Calculated properties

reaction TaCp(CO)4(g) + Si2H6(g) → TaSi2(s) + 5/2 C2H4(g) + 4 CO(g) + 1/2 H2(g) | CCSD(T) with measured sublimation enthalpies and rev-vdW-DF2's formation energy of the solid | reaction enthalpy at 298 K: 0.18 eV
bare InP (001) slab with a mixed-dimer 2×4 reconstruction, reaction Ga(CH3)3(g) → Ga(CH3)2* + CH3* (dissociative adsorption; Ga(CH3)2 goes to the P atom and CH3 to the In atom) at the two atoms of one dimer (bare In and bare P), 2.77 nm² cell | r²SCAN+rVV10 (remark: this method missed its lab check on barriers; no saddle was found; the barrier from the intact adsorbed state is unknown) | activation barrier (from the start of the path): 0.00 eV
*RhCl3 + *Al → *RhCl2 + *AlCl on Rh(111) | harmonic transition-state theory on r²SCAN+rVV10//rev-vdW-DF2 (remark: the same calculation in rev-vdW-DF2 missed its lab check on barriers; no saddle, as the path falls straight to the products; the slab's lower magnetic state isn't used) | log10 of the forward rate constant in s⁻¹ (200 °C, per site at unit coverages): 12.3 | log10 of the forward rate constant in s⁻¹ (300 °C, per site at unit coverages): 12.2 | log10 of the forward rate constant in s⁻¹ (400 °C, per site at unit coverages): 12.2
amorphous Ga-Zn mixed oxide with a molar Ga-to-Zn ratio of 1:5, Zn atom (bonded to 4 O at 1.89 to 2.10 Å) (the lower in coupling of 2 such), defect-free, quenched sample 2 | r²SCAN (remark: such values missed their lab check; a learned potential made the glass) | quadrupole coupling C_Q of ⁶⁷Zn: -20.1 MHz | field-gradient asymmetry η: 0.58
hexagonal ruthenium metal (Ru) (space group P63/mmc), substitutional Ar dopant (Ar_Ru) | r²SCAN + defect scattering theory | residual resistivity in the dilute limit (averaged over directions): 11.4 μΩ cm per at.% | residual resistivity in the dilute limit (along a): 12.2 μΩ cm per at.% | residual resistivity in the dilute limit (along c): 9.59 μΩ cm per at.%
adsorbed HN(CH3)2 on silicon-terminated MoSi2(10-11) (hexagonal polymorph) | rev-vdW-DF2 (remark: this method missed its lab check on binding energies) | harmonic free energy of adsorption at 10 Pa (200 °C): 0.06 eV | harmonic free energy of adsorption at 10 Pa (300 °C): 0.32 eV | harmonic free energy of adsorption at 10 Pa (400 °C): 0.57 eV
zinc-blende SiGe, Pd-on-Si substitution (Pd_Si), an ordered alloy, net spin 1 μB at charge -1 and 0 μB at charge -2 | HSE06 + one-dimensional multiphonon theory (remark: the spin is unsure; such values missed their lab check badly, and real capture can be far faster) | direct multiphonon capture cross-section at 300 K (electron capture at charge -1): 1.5e-17 cm² | direct multiphonon capture cross-section at 150 K (electron capture at charge -1): 5.1e-18 cm² | direct multiphonon capture cross-section at 450 K (electron capture at charge -1): 2.1e-17 cm² | direct multiphonon capture coefficient at 300 K (electron capture at charge -1): 3.1e-10 cm³/s | activation energy of the capture cross-section near 300 K (electron capture at charge -1): 0.03 eV
antipolar o-phase of HfO2 with space group P 2_1/b 2_1/c 2_1/a (Pbca), clamped to the polar phase's (101) plane at -1% biaxial strain, in its own lowest orientation | r²SCAN+rVV10 | mean Bader charge of Hf: 2.73 e | mean Bader charge of O: -1.36 e